gaseous ReI, name: rhenium monoiodide by PBE0-D3(BJ)//ωB97X-D3(BJ) (remark: not checked against measurements; probably a little low, as the bonds to iodine come out too short) -> anion vertical detachment energy 1.76 eV
low quartz (SiO2), C-Cu pair (C_O–Cu_i), charge 0, spin 1/2, about C1 symmetry, nucleus: O with 2 Si at 1.61 Å, 3.36 Å from the atom with the most spin by r2SCAN on HSE06 geometries (remark: in a test radical the isotropic part was over 25% off the all-electron value) -> a_iso(¹⁷O) -4.74 MHz, oxygen-17 anisotropic hyperfine constant b, defined by A∥ = a + 2b -1.07 MHz
insertion reaction GaF3 + SiF2 → Ga(SiF3)F2 in the gas phase by PBE0-D3(BJ)//ωB97X-D3(BJ) -> ΔH_rxn at 298 K -241.8 kJ mol⁻¹
amorphous In-Ga-Zn oxide (In:Ga:Zn = 3:2:1), Ga atom (neighbours O at 1.88, 1.88 and 1.92 Å; H at 1.66 Å; nearest metal In at 2.96 Å; 1.66 Å from the defect) at an O vacancy holding one H (charge 0; as H on metal; the missing O was bonded to 2 In, 1 Ga and 1 Zn; nearest metals Ga at 1.9 Å, In at 2.4 Å, Zn at 2.5 Å, In at 2.6 Å and In at 3.6 Å) by HSE06 on r2SCAN geometries (remark: a learned potential made the glass; it may ionize in a larger cell; this form is never the stable one in HSE06) -> integrated s spin density within the atom's PAW sphere -0.003 electrons, p-electron spin moment of the atom within its PAW sphere 0.016 electrons, on-site d spin population (PAW sphere) 0.015 electrons
h-BN-like ZnO with 8.33% Cd substitution on the cation sublattice, layers constrained to be planar, unstressed, disorder represented by a single Zn44Cd4O48 quasirandom cell by DFT (LDA) (remark: not checked against measurements) -> a 3.403 Å, c 4.456 Å
bare monoclinic WO3(001), ordered monolayer of the amine C4H11N (R-NH2 → RNH2*, R = butyl), 3.69 molecules per nm², 2 per cell by rev-vdW-DF2 (remark: not checked against measurements) -> grafting energy per molecule from the vapour onto the ungrafted surface (favourable when negative) -1.82 eV, energy change per unit area on reaction of the gas with the uncoated surface (negative if energy is released) -6.7 eV/nm²
non-crystalline In–Ga–Zn oxide with [In]:[Ga]:[Zn] = 1:2:1, In atom (bonded to 5 O; 3.56 Å from the defect) at interstitial H (charge -1; as H on metal; nearest metals Zn at 1.6 Å, Ga at 1.8 Å, In at 3.1 Å, Ga at 3.2 Å and Ga at 3.2 Å) by DFT (r2SCAN) (remark: such values missed their lab check, which had only other elements; a learned potential made the glass; usually not the lowest form at this charge; the sign means little, as η is near 1) -> ¹¹⁵In C_Q 241 MHz, quadrupolar asymmetry parameter η_Q 0.92
low-density amorphous InGaZnO4 (5.53 g/cm³), O atom (neighbours Ga at 1.80 Å (which has 4 O), Zn at 1.94 Å (4 O), In at 2.22 Å (6 O); 2.55 Å from the defect) at an O vacancy holding two H (charge +1; as two H on metals; the missing O was bonded to 2 In, 1 Ga and 1 Zn; nearest metals Ga at 1.7 Å, Zn at 2.0 Å, In at 2.6 Å, In at 2.9 Å and Ga at 3.1 Å) by LAK on r2SCAN geometries (remark: a learned potential made the glass; the structure isn't a minimum in HSE06; this form is never the stable one in HSE06) -> ¹⁷O isotropic hyperfine coupling constant -21.8 MHz, smallest-magnitude ¹⁷O A-tensor principal component -14.0 MHz, principal ¹⁷O hyperfine coupling constant of intermediate magnitude -14.1 MHz, ¹⁷O hyperfine coupling A_zz (largest-magnitude principal value) -37.4 MHz
gaseous MoMe(CO), name: carbonyl(methyl)molybdenum by ωB97M-V//ωB97X-D3(BJ) -> ground-state 2S + 1 value 6
rutile TiO2, (111) film at +1% biaxial strain, space group C2/c, the ideal rutile cell's axes a ≤ b by PBEsol on r2SCAN+rVV10 geometries (remark: not checked against measurements; its symmetry isn't settled) -> average Born effective charge of Ti along the a axis 6.12 e, average Born dynamical charge of Ti along b 6.12 e, mean Z*_cc(Ti) 7.63 e, average Born effective charge of O along the a axis -3.06 e, average Born dynamical charge of O along b -3.06 e, mean Z*_cc(O) -3.82 e
interstitial H in amorphous In-Ga-Zn oxide (In:Ga:Zn = 3:1:2), 168-atom sample no. 1, Fermi level at the conduction band minimum, against ½H2 by DD-PBE0 (remark: a learned potential made the glass; not checked against measurements) -> formation energy at the most stable site in charge state +1 -1.00 eV, E_form at the most stable site (q = -1, hydride only for q = -1) 0.55 eV, lowest formation energy over all sites for a hydroxyl next to two trapped electrons at charge -1 0.34 eV
amorphous In-Ga-Zn oxide (In:Ga:Zn = 3:1:1), O atom (bonded to 4 In; 3.67 Å from the defect) at an O vacancy holding one H (charge +1; as H on metal; the missing O was bonded to 2 In, 1 Ga and 1 Zn; nearest metals Ga at 1.9 Å, In at 2.4 Å, In at 2.5 Å, Zn at 2.6 Å and In at 3.4 Å) by DFT (r2SCAN) (remark: not checked against measurements; a learned potential made the glass; without the cell's charged background, about 0.2 eV higher per unit of positive charge; with the core hole its sign may differ) -> O 1s binding energy shift in the initial-state approximation, relative to the O mean in the pristine film -0.09 eV, initial-state O 1s core-level binding energy shift relative to the same atom in the defect-free structure 0.07 eV
a Ge dangling bond (backed by three Ge) near the interface of GeO2 on Ge(001), 1.5 Å into the Ge from interface 2, total charge 0, reaction: Ge-H → bare Ge + H in a nearby bond by HISS (remark: one path at one site in one model; may include a change elsewhere in the stack; the products have a lower arrangement; not checked against measurements) -> E_FS − E_IS 1.47 eV
Al + Co system (two neutral atoms in free space), collision: head-on, energy: CM frame, electronic state: lowest found by scalar-relativistic MP2 (remark: not checked against measurements) -> closest-approach distance at 100 eV 0.874 Å, closest-approach distance at 300 eV 0.659 Å, closest-approach distance at 1000 eV 0.442 Å, closest-approach distance at 3000 eV 0.2927 Å
Ir(111) with a quarter monolayer of O adsorbed at fcc hollows in a (2×2) pattern, Si atom (in C6H14NSi; bonded to N, and to O and 2 Ir of the surface) of reacted SiH3(NiPr2) (split into C6H14NSi (on Ir and O), 2 × H (on Ir) and OH (with O from the slab, with no bond to the surface)), surface concentration Γ = 0.98 nm⁻² by r2SCAN+rVV10 (remark: other products may be lower) -> r(Si-N) 1.70 Å, distance from adsorbate Si to the bonded surface O atom 1.64 Å, d_min(Si_ads–Ir_surf) 2.36 Å, longest adsorbate–surface Si–Ir bond 2.41 Å, vertical offset Δz from the highest non-H atom of the pre-adsorption surface 0.9 Å
Si + Re system (two neutral atoms in free space), lowest state found, E(AB) − E(A) − E(B) by scalar-relativistic LDA (remark: not checked against measurements) -> pair potential V(r) at r = 0.6 Å 809.7 eV, pair potential V(r) at r = 0.7 Å 475.8 eV, pair potential V(r) at r = 0.8 Å 292.7 eV
non-crystalline In–Ga–Zn oxide with [In]:[Ga]:[Zn] = 4:2:3, O atom (neighbours Ga at 1.80 Å (which has 4 O), In at 2.04 Å (5 O), In at 2.29 Å (6 O); 2.56 Å from the defect) at an O vacancy holding one H (charge -1; as H on metal; the missing O was bonded to 3 In; nearest metals In at 1.7 Å, In at 2.1 Å, In at 2.3 Å, Ga at 3.0 Å and Zn at 3.1 Å) by HSE06 on r2SCAN geometries (remark: such values missed their lab check; a learned potential made the glass; it may ionize in a larger cell; metals trap two of the electrons, and in HSE06 such forms are almost never as stable as charge +1) -> C_Q (e²qQ/h) of ¹⁷O 5.80 MHz, quadrupolar asymmetry parameter η_Q 0.33
reaction SiH(CF3)(g) + e⁻ → SiH⁺(g) + CF3⁻(g) + e⁻ by CCSD(T)//ωB97X-D3(BJ) (remark: not checked against measurements) -> thermochemical threshold E_th(0 K) 9.20 eV
rutile GeO2 in P42/mnm, Al on Ge's site next to interstitial H, charge 0, atom: Al with 6 O at 1.82 to 1.99 Å, part of the defect by DFT (r2SCAN) -> Al Bader charge q (ground state) 2.53 e
Kr + Ru system (two neutral atoms in free space), collision: head-on, energy: CM frame, electronic state: lowest found by scalar-relativistic CCSD(T) (remark: not checked against measurements; less sure, as one determinant describes the pair poorly) -> closest-approach distance at 1 eV 2.302 Å
Ge-doped polar orthorhombic (Pca2_1) ZrO2 with Ge on 3.12% of the cation sites and uncompensated vacancies on 1.56% of the O sites, unstressed, one Zr31GeO63 special quasi-random structure, single-domain, long axis labelled 1, positive 3 along the polarization relative to the fluorite parent phase by DFT (r2SCAN) (remark: not checked against measurements) -> piezoelectric coefficient d33 -2.2 pm/V, piezoelectric coefficient d31 -3.8 pm/V, piezoelectric coefficient d32 -3.3 pm/V, piezoelectric coefficient d15 -5.0 pm/V, piezoelectric coefficient d24 8.8 pm/V, effective d33,f of a film clamped by its substrate, along c -4.22 pm/V
aqueous conversion of [CoCl3(H2O)3] (octahedral, singlet) to [CoCl3(H2O)2] (trigonal bipyramidal, quintet), balanced with H2O(l) by ωB97M-V/SMD//B3LYP-D4 with no outer waters (remark: not checked against measurements) -> ΔG° at 25 °C 15.4 kJ mol⁻¹
(110)-oriented germanium with hydrogen surface termination outside the reaction site, band of the Ge-Si stretch of SiH3 bonded to Ge (one mode per cell) at the reacting site after the step SiH4(g) → SiH3* + H* (at two bonded surface atoms (bare Ge and bare Ge)), lateral cell size 1.4 nm² by r2SCAN+rVV10 (remark: the product may have lower forms) -> ν̃_harm 341 cm^-1, harmonic freq. (deuterated, H → D) 328 cm^-1
beta-Si3N4 in P63/m, Na incorporated on the Si sublattice (Na_Si), charge state -3, free-carrier scattering neglected, defect concentration 1 × 10²⁰ cm⁻³, directionally averaged by PBEsol (partly with r2SCAN force constants) + T-matrix and Boltzmann transport (remark: the same calculation in r2SCAN missed its lab check on dopants that give free carriers; the defect's scattering is probably a little low; this method makes the pure crystal's conductivity far too high) -> 200 K lattice thermal conductivity 66.7 W/m·K, 400 K lattice thermal conductivity 42.6 W/m·K, 600 K lattice thermal conductivity 32.4 W/m·K
aqueous [Mn(NH2OH)2(H2O)4]²⁺, octahedral, sextet, ligand bound by 1 O on N and 1 amine N, protonated at O on N and amine N; ligand, in any protonation state: hydroxylamine by B3LYP-D4/C-PCM with no outer waters -> bond length from Mn to the ligand's O on N 2.155 Å, manganese–amine nitrogen bond length 2.281 Å, distance from Mn to the nearest coordinated water oxygen 2.216 Å, longest Mn–O(aqua) distance 2.266 Å
CrO⁺ + F + 2e⁻ channel in electron ionization of gaseous CrOF by r2SCAN-D4//ωB97X-D3(BJ) (remark: not checked against measurements) -> thermochemical threshold E_th(0 K) 14.09 eV
splitting of a free PtCl(CO)2 molecule into neutral Pt(CO)2 and Cl fragments by CCSD(T)//ωB97X-D3(BJ) (remark: not checked against measurements) -> bond dissociation energy (BDE) at 0 K 1.95 eV
cyclo[CH(SiI)CHCHCHCH] adsorbed on Ni/Si-terminated NiSi(111) by RPBE//rev-vdW-DF2 (remark: the same calculation in rev-vdW-DF2 missed its lab check) -> reaction energy of formation from gaseous HI, SiH4, CH4 and H2 5.44 eV
non-crystalline In–Ga–Zn oxide with [In]:[Ga]:[Zn] = 1:3:2, O atom (bonded to 2 Ga and 2 Zn; 3.95 Å from the defect) at an O vacancy holding two H (charge 0; as two H on metals; the missing O was bonded to 1 In, 1 Ga and 2 Zn; nearest metals Zn at 1.7 Å, Ga at 1.9 Å, Zn at 2.3 Å, In at 2.4 Å and Zn at 3.5 Å) by DFT (r2SCAN) (remark: not checked against measurements; a learned potential made the glass; with the core hole its sign may differ) -> O 1s binding energy shift in the initial-state approximation, relative to the O mean in the pristine film 0.09 eV, initial-state O 1s core-level binding energy shift relative to the same atom in the defect-free structure 0.18 eV
parallel heterobilayer of SnS2 on GaS with AbbA CaB stacking, site order bottom to top, uppercase = anion, coherently strained layers by rev-vdW-DF2 (remark: not checked against measurements) -> electrostatic potential jump from the vacuum below to the vacuum above -11.8 mV, interlayer shear phonon frequency with the layers treated as rigid 17.0 cm^-1, out-of-plane rigid-layer mode frequency 30.8 cm^-1
abstraction Hf(CH3O)4(g) + H(g) → Hf(CH3O)3(HCHO)(g) + H2(g) by ωB97M-V//ωB97X-D3(BJ) -> Eckart tunnelling factor κ at 100 °C for the highest TS 3.2, Eckart tunnelling factor κ at 200 °C for the highest TS 2, Eckart tunnelling factor κ at 300 °C for the highest TS 1.6, Eckart tunnelling factor κ at 400 °C for the highest TS 1.4
Ti + Cd system (two neutral atoms in free space), classical trajectories on the repulsive branch of the lowest potential curve found, at the stated c.m. energy by scalar-relativistic r2SCAN (remark: not checked against measurements) -> transport cross section at 100 eV 4.29 Å², transport cross section at 300 eV 2.58 Å², transport cross section at 1000 eV 1.39 Å², transport cross section at 3000 eV 0.718 Å²